Computed values

When the (100) surface of Fe8Co2Si [C2/m] (20.6 Å film) is calculated with r2SCAN meta-GGA, the electronic density of states near the Fermi level (within about 0.2 eV) is 0.560 states/eV per atom, the spin polarization near the Fermi level is -44.20 % and the max. atomic spin moment m_s is 2.923 μ_B.
We ran rVV10 on AlGaS3 [Cmc21] and found that its CBM effective mass is 0.47 m_e.
When a neutral Cd vacancy (site 1 of 2) in CdSnO2 [Pmm2] (24-atom cell) is calculated with HSE06+D3(BJ) (remark: doubtful: a label or description may not fit the structure that was computed), the computed energy gap between occupied and unoccupied states is 0.000 eV.
We ran DFT-LDA on the (100) surface of Ag3Sn [I4/mmm] (8.4 Å film) and found that its vacuum work function is 4.71 eV.
We ran r2SCAN+D3(BJ) on phosphorus at the tellurium position (site 2 of 2) in ordered PtSe1.2Te0.8 [P-3m1] (1 in 12) and found that its cell length a is 3.844 angstrom, its c-axis lattice parameter is 26.11 angstrom, its mean dopant–neighbour distance over the 3 closest atoms is 2.400 angstrom and its per-atom volume change ΔV/V_0 is -0.417 %.
When Cu10RuCo [Cm] is calculated with DFT-LDA (remark: doubtful: it includes the strain energy of another functional's geometry), the formation energy from the elements is 0.15 eV/atom.
We ran MACE-MPA-0 (machine-learned potential) on CoRuPt2Ni6Al6 [Imm2] and found that its volume per atom is 12.6 Å³ per atom.
We ran r2SCAN meta-GGA on Ca3GeN3 [R-3] and found that its K_0 is 83 GPa.
We ran GGA-PBEsol on a neutral vacant palladium site in Zn2Au2Pd [R-3m] (35-atom cell, from the pure elements) and found that its defect formation energy is 1.24 eV.
We ran GGA-PBEsol on Si substituting for Ga (site 1 of 3) in MnGa [R-3m] (1 in 13) and found that its electronic density of states near the Fermi level (within about 0.4 eV) is 0.919 states/eV per atom, its spin polarization near the Fermi level is 10.74 % and its max. atomic spin moment m_s is 1.098 μ_B.
When bismuth at the tellurium position (site 4 of 4) in SnHfS2Te2 [P3m1] (1 in 12) is calculated with r2SCAN+D3(BJ), the energy of substitution is 1.76 eV.
When the (110) Co2ZrMg surface [Fm-3m] (4.3 Å film) is calculated with PET-OMat-S (machine-learned potential), the surface energy is 1.56 J m⁻².